Calculated properties

crystal  space group  system  method  remark  smallest direct quasiparticle gap from G0W0 on top of HSE06 [eV]  smallest vertical gap relative to the band gap E<sub>g</sub>, both from HSE06-based G₀W₀ [eV]  measured
CaPo (calcium polonide)  Fm-3m  start: HSE06  G0W0 from HSE06  -  3.14  0.23  -
SmTlF<sub>4</sub>  Pnma  start: HSE06  G0W0 from HSE06  4f levels left out  6.46  0.00  -
Pt<sub>2</sub>CuSe<sub>4</sub>  P2/m  start: HSE06  G0W0 from HSE06  -  0.56  0.28  -
rhombohedral antimony triselenide  -  start: HSE06  G0W0 from HSE06  -  0.42  0.00  Sb2Se3 (phase not stated): smallest direct gap = 1.17 eV (polycrystal, stoichiometric)
CdGeSbAs  Cc  start: HSE06  G0W0 from HSE06  -  0.30  0.00  -
BiSbTe3  R3m  start: HSE06  G0W0 from HSE06  -  0.72  0.00  -
Zn<sub>2</sub>CdSe<sub>2</sub>S  Cmc2<sub>1</sub>  start: HSE06  G0W0 from HSE06  -  2.89  0.00  -
In<sub>2</sub>GeTe  I-42d  start: HSE06  G0W0 from HSE06  -  0.46  0.00  -